First-principles data

Compound	Case	Method	Remark	Common logarithm of the reaction rate constant over the barrier (s⁻¹) at T = 100 °C	Common logarithm of the reaction rate constant over the barrier (s⁻¹) at T = 200 °C	Common logarithm of the reaction rate constant over the barrier (s⁻¹) at T = 300 °C	Common logarithm of the reaction rate constant over the barrier (s⁻¹) at T = 400 °C
(0001)-oriented α-Al$_2$O$_3$ with a hydroxylated surface, 15.3 bridge-bonded OH per nm²	reaction O-H* + (O)2HfCl2* → (O)3HfCl* + HCl (later ligand exchange; following O-H* + HfCl4 → O-HfCl3* + HCl and then O-H* + O-HfCl3* → (O)2HfCl2* + HCl; the grafted Hf is bonded to two O and one OH of the surface), 1.37 nm² cell	transition-state theory on RPBE//r²SCAN+rVV10	r2SCAN+rVV10 missed its lab check on barriers; a lower path may exist; may be largely strain; the products lie above the transition state; the saddle may be that of another motion	-6.3	-1.9	0.9	2.9